DFT results

| Crystal | System | Functional | Remark | Bader charge of Hf (ground state) [e] |
|---|---|---|---|---|
| monoclinic HfO2(-111) fluorinated to 18.3 F atoms/nm² | surface Hf atom (bonded to 3 O and 4 F, and to O of the adsorbate; 2.1 Å below the adsorbate-free surface's top heavy atom) beside intact adsorbed CoCp(CO)2, coverage 0.76 per nm² | r2SCAN on r2SCAN+rVV10 geometries | the surface is metastable, as it has a lower form; a bond of the surface opens | 2.72 |